Simulation summary

Compound	Symmetry	Method	Unscreened Drude plasma energy [eV]	Lowest of the three principal unscreened plasma energies [eV]	Lowest plasmon energy ħω_pl [eV]	Solar absorptivity of the opaque material [%]	VLT (10 nm film) [%]	Spectral width of the hyperbolic regime [eV]
Sn$_2$Zr$_3$HfN$_2$	P3m1	r²SCAN	5.42	3.35	15.49	39	22	0.00